Calculated properties

crystal & space group & theory & remark & result & lab value \\
\hline
FeRh4Si2 & R-3m & r2SCAN & - & shear modulus 95 GPa; Young's modulus 250 GPa & - \\
Y3GaSe2 & Immm & r2SCAN & - & cutoff MFP giving half of the total lattice thermal conductivity at room temperature by the BTE with the r2SCAN meta-GGA 42.9 nm; Γ$_{4ph}$/Γ$_{total}$ of heat-carrying phonons at room temperature (r2SCAN, BTE) 13.5 % & - \\
ordered CaTe$_{0.25}$Se$_{0.75}$ (11$\bar{2}$0) & R3m, no. 160 & r2SCAN & - & ionization potential 5.23 eV & - \\
EuRuB$_4$ & Pbam, no. 55 & r2SCAN & - & B$_0$ 206 GPa & - \\
Ba$_3$TaO$_6$ & C2/m, no. 12 & r2SCAN & the magnetic order is undecided & net magnetization 0.10 μB per atom & - \\
Sn2MoO6 & P42/mnm & HSEsol & - & static dielectric constant ε$_0$ 14.1 & - \\
CaSn3 & Pm-3m & r2SCAN & - & calculated density 6.18 g/cm^3; E$_{compound}$ − E$_{competing}$ phases 53 meV atom⁻¹; cohesive energy (E$_{coh}$) 3.32 eV atom⁻¹; electronic DOS g(E$_F$) 0.24 per eV per atom & density 5.989 g/cm³ (298 K) \\
Pb$_3$SiO$_8$ & Immm, no. 71 & r2SCAN & - & atomic volume 12.4 Å³/atom & - \\